a 5-atom In cluster on β-Si3N4(10-10) with 4.5 NH2 and 4.5 NH per nm², lowest heaped or upright form by r2SCAN+rVV10 → shortest In-In distance within the cluster 2.80 Å, shortest distance to a surface N atom 2.34 Å, net Bader charge on the cluster 0.03 e, net Hirshfeld spin moment on the cluster 1.0 μB, adhesion energy against the free cluster frozen in this shape (positive if bound) 1.94 eV
a 6-atom In cluster on bare InP(110), lowest heaped or upright form by r2SCAN+rVV10 → shortest In-In distance within the cluster 2.83 Å, shortest distance to a surface P atom 2.60 Å, net Bader charge on the cluster 1.33 e, net Hirshfeld spin moment on the cluster 0.0 μB, adhesion energy against the free cluster frozen in this shape (positive if bound) 6.92 eV
In3 cluster on Ag(111), most stable of the structures adsorbed flat by r2SCAN+rVV10 → shortest In-In distance within the cluster 2.99 Å, shortest distance to a surface Ag atom 2.81 Å, net Bader charge on the cluster 0.72 e, net Hirshfeld spin moment on the cluster 0.0 μB, adhesion energy against the free cluster frozen in this shape (positive if bound) 5.01 eV
a 4-atom In cluster on monolayer 1T-HfS2, lowest flat-lying form by r2SCAN+rVV10 → shortest In-In distance within the cluster 3.70 Å, shortest distance to a surface S atom 2.79 Å, net Bader charge on the cluster 2.55 e, net Hirshfeld spin moment on the cluster 0.0 μB, adhesion energy against the free cluster frozen in this shape (positive if bound) 5.73 eV